Calculated properties

Within a mean-field microkinetic model on rev-vdW-DF2 (worse than guessing on published processes), thermal ALD of Mo on Mo(110) from MoBr4, then HI, then H2 (doses: 10 Pa for 2 s then 100 Pa for 10 s then 100 Pa for 10 s, with 5 s purges) (remark: this model missed its lab check; by-products leave only because the model's crowding weakens their binding; self-limited growth) is found to have a net growth per cycle (GPC) of Mo at 400 °C of 0.31 atoms/nm².